{"formula": "C", "sg": "Fd-3m", "case": "Ge on C's site next to S on C's site, charge -1, spin 1/2, about Cs symmetry, nucleus: C with 4 C at 1.50 to 1.58 Å, 1.5 Å from the atom with the most spin", "xc": "HSE06", "principal ¹³C hyperfine coupling constant of smallest magnitude [MHz]": 49.1, "¹³C hyperfine tensor eigenvalue with the second-largest absolute value [MHz]": 49.4, "A(¹³C) principal value (largest in magnitude) [MHz]": 52.6, "part of the ¹³C hyperfine constant a_iso due to core-electron spin polarization [MHz]": 3.08}
{"formula": "3C-SiC", "sg": "F-43m", "case": "C on Si's site next to O on C's site, 3C polytype, charge +1, spin 1/2, about C3v symmetry, nucleus: C with 1 C at 1.56 Å and 3 Si at 1.92 to 1.94 Å, 1.56 Å from the atom with the most spin, mean of 3 alike", "xc": "HSE06", "principal ¹³C hyperfine coupling constant of smallest magnitude [MHz]": -13.9, "¹³C hyperfine tensor eigenvalue with the second-largest absolute value [MHz]": -17.0, "A(¹³C) principal value (largest in magnitude) [MHz]": -18.6, "part of the ¹³C hyperfine constant a_iso due to core-electron spin polarization [MHz]": 1.08}